First-principles data

tetragonal NbW7 [P-4m2, #115], +0.8% uniaxial strain along [100]
functional: GFN1-xTB (tight binding)
strain energy per atom: 2.191 meV atom⁻¹
uniaxial stress σ (positive in tension): 4.832 GPa

Sn2Ge3 [R-3m], -0.8% biaxial strain in the (0001) plane
functional: PET-OMat-S (machine-learned potential)
strain energy per atom: 1.263 meV atom⁻¹
average in-plane stress (tensile positive): -0.891 GPa